Task: estimate the r2SCAN with HSE06 band edges result for a film of YIr2 on InAs(100) (remark: this method failed its lab check).
Answer: electron barrier -0.57 eV and hole barrier 0.82 eV

Task: estimate the r2SCAN+rVV10 with HSE06 band edges result for the cubic NiAl(110)/cubic GaP(110) interface (remark: this method failed a lab check: a barrier's change between two metals on one substrate).
Answer: electron barrier 0.91 eV and hole barrier 1.30 eV

Q: What does DFT-r2SCAN give for substitutional S on the Ge site at the NiGe(212)/Ge(001) interface (at a coverage of 1.55 × 10¹⁴ atoms cm⁻²) (remark: a nearly equal site gives another shift; the Fermi level reaches a band edge; an idealized interface; this method failed its lab check)?
A: The electron barrier is 0.16 eV and the hole barrier is 0.20 eV.

Q: What does r2SCAN with hybrid band edges give for the a-Al2Zn2O5/GaN heterojunction (remark: a learned potential made the glass; this method failed a lab check: barrier for electrons)?
A: The electron barrier is 0.974 eV.

Task: estimate the r2SCAN with HSE06 band edges result for a film of NbNi3 on Cd2SeTe(001) (remark: this method failed its lab check).
Answer: electron barrier -0.01 eV and hole barrier 1.11 eV

Task: estimate the r2SCAN+rVV10 with HSE06 band edges result for V(110) in contact with La2SiO5(−101).
Answer: electron barrier 1.97 eV

Task: estimate the r2SCAN with HSE06 band edges result for TaAl3 on Ge(001) (remark: this method failed its lab check).
Answer: electron barrier 0.57 eV and hole barrier 0.08 eV

Task: estimate the r2SCAN+rVV10 with HSE06 band edges result for the tetragonal ZrSiSe(001)/monoclinic ZnWO4(110) interface (remark: this method failed a lab check: a barrier's change between two metals on one substrate).
Answer: electron barrier 0.25 eV and hole barrier 4.10 eV